## Ga1 Ge1 O3 (space group P-31m)
PET-OMat-S (machine-learned potential) results
remark: without LO-TO splitting
highest phonon wavenumber at q = 0 (without LO–TO splitting): 691 cm⁻¹

## Mg1 Sb2 Sn2 (space group Cmc21)
LDA results
D(E) averaged from about 0.2 eV below to about 0.2 eV above EF: 0.259 states/eV per atom

## B4 magnesium selenide
PBEsol results
ΔHf: -1.22 eV per atom
experiment: MgSe (phase not stated): formation enthalpy -272.9 kJ/mol

## Al1 Au1 Sr2 (space group Amm2)
r2SCAN results
ΔHf: -0.52 eV per atom

## Zn2GeSiSb3As (space group P1)
r2SCAN results
ΔHf: -0.08 eV per atom

## Nb2 O7 Pb2 (space group Cmc21)
HSE06 results
cell volume per atom: 14.3 Å³ per atom

## S3 Se1 Sn1 Ti1 (space group Pm)
HSEsol results
D(E) averaged from about 0.2 eV below to about 0.2 eV above EF: 0.126 states/eV per atom

## Ag2Al2SeS3 (space group C2)
PET-OMAD-S (machine-learned potential) results
Hill shear modulus: 17.87 GPa
VRH Young's modulus: 49.23 GPa
highest phonon frequency at q = 0 for the cell used in the calculation: 427.7 cm⁻¹
ΔH_mix relative to AgAlSe2 (I-42d) and AgAlS2 (I-42d): 2.591 meV/atom
νH: 0.378
isotropic aggregate VP: 4.596 km s⁻¹

## aluminum arsenide (space group P42/mnm), -3.6% uniaxial strain along [110], other dimensions held
r2SCAN results
strain energy Es: 10.19 meV/atom
uniaxial stress (tension positive): -3.797 GPa

## Al1 Pd3 (space group P63/mmc), on the lattice of Ag3Al
MS0 results
D(E) averaged from about 0.2 eV below to about 0.2 eV above EF: 0.926 states/eV per atom

## Al1 Ni1 Ti1 W1 (space group F-43m)
PET-OMat-S (machine-learned potential) results
isotropic aggregate VP: 4.875 km s⁻¹
polycrystalline shear wave velocity: 2.155 km s⁻¹
Debye temperature from elastic wave velocities: 297.3 K

## Cl6 K1 Li1 Pd1 (space group P312)
PET-OMat-S (machine-learned potential) results
ΔHf: -1.26 eV per atom

## As1 La1 O1 Zn1 (space group R-3m)
PBEsol results
electron effective mass: 0.18 m_e

## RuIr7 (space group Fm-3m)
GFN1-xTB (tight binding) results
bulk modulus: 211 GPa

## strontium orthosilicate (space group P21/m)
rigid-ion Morse (force field) results
cell volume per atom: 15.7 Å³ per atom

## Hg2 Te5 Zn3 (space group R3m)
r2SCAN results
lowest zone-center optical phonon frequency (negative if imaginary): 18.67 cm⁻¹

## Ag2 Hg1 S1 Si1 Te3 (space group Cm)
r2SCAN results
electron effective mass: 0.14 m_e

## Al1 As1 In3 Sb3 (space group Cm), -0.5% uniaxial strain along [100]
LDA results
remark: doubtful: the gap is so narrow that the bands may be crossed or inverted
calculated band-gap energy: 0.05 eV

## Cu2 S1 Te1 (space group Cmc21)
r2SCAN results
ΔHf: -0.07 eV per atom

## ScO2 (space group C2/m)
PBEsol results
remark: without LO-TO splitting
highest phonon wavenumber at q = 0 (without LO–TO splitting): 943 cm⁻¹

## Ge1 S2 Se2 Sn5 Te2 (space group Cm)
r2SCAN results
cell volume per atom: 28.3 Å³ per atom

## As2 Ba1 Ge1 O8 (space group C2/m), -2% biaxial strain in the (001) plane
GW (G0W0@r2SCAN) results
calculated minimum direct band gap: 6.161 eV

## Al2 Cu2 Hf1 Pd2 Zr1 (space group P-4m2)
PBEsol results
elastic stiffness coefficient c33: 181.8 GPa
elastic stiffness coefficient c44: 56.26 GPa
νH: 0.391
isotropic aggregate VP: 4.803 km s⁻¹
polycrystalline shear wave velocity: 2.035 km s⁻¹
Debye temperature from elastic wave velocities: 275.1 K

## Ag3 Ti1 (space group P63/mmc)
PBEsol results
D(E) averaged from about 0.4 eV below to about 0.4 eV above EF: 0.997 states/eV per atom
electron spin polarization in an energy window around EF: 17.89 %
maximum local spin moment: 0.666 μB

## Cd2 S3 Se1 Zn2 (space group P3m1)
r2SCAN results
remark: doubtful
lattice thermal conductivity in the c direction at 300 K: 3.400 W m⁻¹ K⁻¹

## C2 Ge1 Ti4 Zn1 (space group P-6m2)
r2SCAN results
ρ(300 K): 24.8 μΩ-cm

## F6 In2 Ti1 (space group C2/m), +3% shear strain between [001] and [010]
PBEsol results
strain energy Es: 0.149 meV/atom
shear stress component: 0.091 GPa

## Hf3 O8 Ti1 (space group C2/m), -0.8% biaxial strain in the (001) plane
PBEsol results
cell volume per atom: 11.9 Å³ per atom

## CuAuCdSiTe4 (space group I-4)
PBEsol+D3(BJ) results
cell volume per atom: 27.6 Å³ per atom

## Cu2 Ge1 S1 Te3 Zn1 (space group Cm), +3.6% uniaxial strain along [010]
PBEsol results
lowest zone-center optical phonon frequency (negative if imaginary): 55.94 cm⁻¹

## Ag5 Sn2 (space group P4/mmm)
MACE-MPA-0 (machine-learned potential) results
elastic stiffness coefficient c44: 26.63 GPa
νH: 0.430
isotropic aggregate VP: 2.828 km s⁻¹
polycrystalline shear wave velocity: 0.988 km s⁻¹
Debye temperature from elastic wave velocities: 120.8 K

## As2 Cd2 Mg1 (space group P-3m1)
r2SCAN results
remark: doubtful
electron effective mass: 0.04 m_e